{"compound": "C16H10AgClN2O4 (10-2)", "space_group": "Pc, monoclinic", "system": "terminated by H over H and C, from the bulk band edges", "method": "r²SCAN+rVV10", "ionisation energy [eV]": 5.76}
{"compound": "WLu2O6", "space_group": "P212121, orthorhombic", "system": "magnesium dopant on a lutetium site, crystallographic site 4a located at 0.01, 0.1, 0.47", "method": "HSE06", "(−1/+1) charge transition level above the VBM [eV]": 1.13, "(−1/+1) charge transition level below the CBM [eV]": 3.83}
{"compound": "La1.25Gd0.75O3", "space_group": "P-3m1", "system": "random alloy", "method": "r²SCAN", "E_form [eV/atom]": -3.67}
{"compound": "tetragonal SiS2", "space_group": "I-42d", "system": "B on Si's site", "method": "DD-RSH-CAM", "remark": "further charges may be stable", "(−1/+1) charge transition level above the VBM [eV]": 1.40, "(−1/+1) charge transition level below the CBM [eV]": 3.50}
{"compound": "ordered Sr0.5Ca0.5Se (10-17)", "space_group": "R-3m, rhombohedral", "system": "terminated by a half-occupied layer of Ca over Se", "method": "r²SCAN+rVV10", "scalar surface stress ½ Tr f (positive if tensile) [N/m]": 0.1}
{"compound": "orthorhombic BiSbSe3", "space_group": "Pnma, orthorhombic", "system": "bismuth on the antimony site, under the most favorable growth conditions for the defect", "method": "r²SCAN+rVV10 with HSE06 band edges", "defect formation energy at the valence band maximum (q = +2) [eV]": 0.07, "defect formation energy at the valence band maximum (q = 0) [eV]": 0.01}
{"compound": "Sr5Nb5O17", "space_group": "Pnnm", "system": "(100) surface, ending in O (out of 5 O) over 4 O (out of 5 O) and O", "method": "r²SCAN", "displacement of surface oxygen atoms away from the middle of the slab [Å]": -0.06}
{"compound": "Ba6RhO2", "space_group": "C2/m", "method": "r²SCAN+rVV10", "Ba–O nearest-neighbor distance [Å]": 2.45, "Ba–Rh nearest-neighbor distance [Å]": 2.99}